| crystal | symmetry | theory | result |
|---|---|---|---|
| antiperovskite Ho3InN | - | r2SCAN meta-GGA | mean Bader basin volume (Ho) 17.9 Å³; mean Bader basin volume (In) 39.5 Å³; mean Bader basin volume (N) 14.5 Å³ |
| Ba6Bi2ON | Fm-3m, #225 | r²SCAN+rVV10 | mean Bader basin volume (Ba) 29.1 Å³; mean Bader basin volume (Bi) 57.8 Å³; mean Bader basin volume (O) 16.6 Å³; mean Bader basin volume (N) 18.9 Å³ |
| intermetallic CaIr2Ga2 | P4/nmm, #129 | r2SCAN meta-GGA | mean Bader basin volume (Ca) 13.3 Å³; mean Bader basin volume (Ir) 24.9 Å³; mean Bader basin volume (Ga) 13.9 Å³ |
| Mg4Zn7 | C2/m | r2SCAN meta-GGA | mean Bader basin volume (Mg) 6.9 Å³; mean Bader basin volume (Zn) 21.3 Å³ |
| Rb2TlAlCl6 | P21/c | r²SCAN+rVV10 | mean Bader basin volume (Rb) 28.6 Å³; mean Bader basin volume (Tl) 30.3 Å³; mean Bader basin volume (Al) 4.2 Å³; mean Bader basin volume (Cl) 32.7 Å³ |
| LuAu2In | Fm-3m | r2SCAN meta-GGA | mean Bader basin volume (Lu) 14.0 Å³; mean Bader basin volume (Au) 24.2 Å³; mean Bader basin volume (In) 18.4 Å³ |
| perovskite-type YRh3B | - | r2SCAN meta-GGA | mean Bader basin volume (Y) 13.3 Å³; mean Bader basin volume (Rh) 17.6 Å³; mean Bader basin volume (B) 6.6 Å³ |
| scandium magnesium carbide (Sc3MgC) | P6_3/mmc, #194 | r2SCAN meta-GGA | mean Bader basin volume (Sc) 16.0 Å³; mean Bader basin volume (Mg) 37.5 Å³; mean Bader basin volume (C) 18.5 Å³ |
| lanthanum gold indium germanide (LaAu2InGe) | P4/nmm, #129 | r2SCAN meta-GGA | mean Bader basin volume (La) 22.9 Å³; mean Bader basin volume (Au) 24.9 Å³; mean Bader basin volume (In) 21.1 Å³; mean Bader basin volume (Ge) 17.8 Å³ |
| intermetallic Ru3Rh | P-6m2, #187 | r2SCAN meta-GGA | mean Bader basin volume (Ru) 13.4 Å³; mean Bader basin volume (Rh) 14.0 Å³ |
| Fr2GeOS2 | C2/m, #12 | r²SCAN+rVV10 | mean Bader basin volume (Fr) 43.4 Å³; mean Bader basin volume (Ge) 11.4 Å³; mean Bader basin volume (O) 19.0 Å³; mean Bader basin volume (S) 37.0 Å³ |
| barium magnesium cobalt fluoride (BaMgCoF7) | P2_1/c, #14 | r²SCAN+U | mean Bader basin volume (Ba) 23.2 Å³; mean Bader basin volume (Mg) 4.5 Å³; mean Bader basin volume (Co) 7.2 Å³; mean Bader basin volume (F) 13.4 Å³ |
| CuInS2 | Pna21 | r2SCAN meta-GGA | mean Bader basin volume (Cu) 14.2 Å³; mean Bader basin volume (In) 18.8 Å³; mean Bader basin volume (S) 25.9 Å³ |
| intermetallic Ba2CuGa5 | Cmcm, #63 | r2SCAN meta-GGA | mean Bader basin volume (Ba) 27.6 Å³; mean Bader basin volume (Cu) 24.1 Å³; mean Bader basin volume (Ga) 24.0 Å³ |
| copper tantalum sulfide (Cu2Ta3S6) | Cmc2_1, #36 | r2SCAN meta-GGA | mean Bader basin volume (Cu) 13.4 Å³; mean Bader basin volume (Ta) 13.2 Å³; mean Bader basin volume (S) 20.7 Å³ |
| Na2BaCoV2O8 | P-3, #147 | r²SCAN+U | mean Bader basin volume (Na) 8.4 Å³; mean Bader basin volume (Ba) 23.4 Å³; mean Bader basin volume (Co) 9.0 Å³; mean Bader basin volume (V) 7.4 Å³; mean Bader basin volume (O) 15.3 Å³ |
| C40H32N2O2 | C2, #5 | r²SCAN+rVV10 | mean Bader basin volume (C) 10.5 Å³; mean Bader basin volume (H) 6.3 Å³; mean Bader basin volume (O) 16.2 Å³; mean Bader basin volume (N) 14.8 Å³ |
| calcium magnesium neptunium oxide (CaMg2NpO6) | R3, #146 | r²SCAN+U | mean Bader basin volume (Ca) 11.6 Å³; mean Bader basin volume (Mg) 4.8 Å³; mean Bader basin volume (Np) 14.2 Å³; mean Bader basin volume (O) 14.7 Å³ |
| ZrMoSi | Pnma | r2SCAN meta-GGA | mean Bader basin volume (Zr) 14.2 Å³; mean Bader basin volume (Mo) 17.9 Å³; mean Bader basin volume (Si) 18.5 Å³ |
| intermetallic Y5ZnBi2 | Pnma, #62 | r²SCAN+rVV10 | mean Bader basin volume (Y) 20.5 Å³; mean Bader basin volume (Zn) 36.1 Å³; mean Bader basin volume (Bi) 43.4 Å³ |
| K2TcI4Br2 | C2/m, #12 | r²SCAN+rVV10 | mean Bader basin volume (K) 23.0 Å³; mean Bader basin volume (Tc) 15.2 Å³; mean Bader basin volume (I) 46.3 Å³; mean Bader basin volume (Br) 35.9 Å³ |
| Ni4Pt3 | R3 | r2SCAN meta-GGA | mean Bader basin volume (Ni) 10.4 Å³; mean Bader basin volume (Pt) 16.1 Å³ |
| cerium manganese copper phosphide (Ce2Mn3Cu9P7) | P-6, #174 | r2SCAN meta-GGA | mean Bader basin volume (Ce) 19.0 Å³; mean Bader basin volume (Mn) 11.3 Å³; mean Bader basin volume (Cu) 11.9 Å³; mean Bader basin volume (P) 18.3 Å³ |
| intermetallic RhPdSn4 | P4/mmm, #123 | r2SCAN meta-GGA | mean Bader basin volume (Rh) 21.0 Å³; mean Bader basin volume (Pd) 21.0 Å³; mean Bader basin volume (Sn) 22.4 Å³ |